DFT results

r2SCAN with HSE06 band edges predicts that Ti on Nb's site in fergusonite LaNbO4 in C2/c has a number of unpaired spins in charge state +2 of 1, a number of unpaired spins in charge state +1 of 0.00 and a number of unpaired spins in charge state -1 of 0.00.
r2SCAN with HSE06 band edges predicts that a zirconium substitutional on scandium in double perovskite Sr2ScSbO6 in #14 has a number of unpaired spins in charge state +1 of 0.00, a number of unpaired spins in charge state 0 of 1 and a number of unpaired spins in charge state -1 of 0.00.
r2SCAN with HSE06 band edges predicts that a silicon-site vacancy in argyrodite Cu8SiSe6 in #31 (remark: By its imaginary polar vibration the perfect crystal would distort at 0 K, and these numbers are for the undistorted form) has a number of unpaired spins in charge state +2 of 0.00, a number of unpaired spins in charge state -2 of 0.00 and a number of unpaired spins in charge state -3 of 1.
r2SCAN with HSE06 band edges gives a phosphorus substitutional on silicon in tetragonal SrMg3SiN4 in #88 a number of unpaired spins in charge state +1 of 0.00, a number of unpaired spins in charge state 0 of 1 and a number of unpaired spins in charge state -1 of 0.00.
r2SCAN+rVV10 with HSE06 band edges predicts that a strontium substitutional on rubidium in cubic Rb2PtCl6 in #225 (remark: further charges may be stable) has a number of unpaired spins in charge state +1 of 0.00 and a number of unpaired spins in charge state 0 of 1.
r2SCAN with HSE06 band edges predicts that Ta on Ti's site in baddeleyite-type TiO2 in P21/c (remark: further charges may be stable) has a number of unpaired spins in charge state +1 of 0.00 and a number of unpaired spins in charge state 0 of 1.
r2SCAN+rVV10 with HSE06 band edges gives Eu on Ag's site in Ag2BeSnSe4 in I-42m (remark: further charges may be stable) a number of unpaired spins in charge state +1 of 7.
r2SCAN with HSE06 band edges predicts that interstitial scandium in orthorhombic ScVO4 in #63 (remark: further charges may be stable) has a number of unpaired spins in charge state +3 of 0.00, a number of unpaired spins in charge state +2 of 1, a number of unpaired spins in charge state +1 of 2 and a number of unpaired spins in charge state 0 of 3.
r2SCAN with HSE06 band edges gives an antimony substitutional on tin in orthorhombic Ti3Sn7O20 in #65 (Wyckoff 4l, x/a = 0, y/b = 0.5, z/c = 0.1) a number of unpaired spins in charge state +1 of 0.00, a number of unpaired spins in charge state 0 of 1 and a number of unpaired spins in charge state -1 of 0.00.
r2SCAN with HSE06 band edges gives a boron antisite on the nitrogen site in tetragonal Ca3BN3 in #123 (on the 2g position, fractional coordinates 0, 0, 0.33) (remark: further charges may be stable) a number of unpaired spins in charge state -1 of 1 and a number of unpaired spins in charge state -2 of 0.00.
r2SCAN with HSE06 band edges predicts that interstitial bromine in orthorhombic Y3O4Br in #63 has a number of unpaired spins in charge state +1 of 0.00, a number of unpaired spins in charge state 0 of 1 and a number of unpaired spins in charge state -1 of 0.00.
r2SCAN with HSE06 band edges gives an antimony substitutional on germanium in wurtzite-stannite Cu2ZnGeS4 in #31 a number of unpaired spins in charge state +1 of 0.00, a number of unpaired spins in charge state 0 of 1 and a number of unpaired spins in charge state -1 of 0.00.